{"compound": "rock-salt yttrium nitride", "method": "DFT (PBEsol)", "remark": "doubtful: the gap is so narrow that the bands may be crossed or inverted", "calculated energy band gap [eV]": 0.1, "observed": "band gap 1.5 eV"}
{"compound": "LiNCO", "space_group": "Cm", "method": "HSE06@PBE", "calculated energy band gap [eV]": 6.2}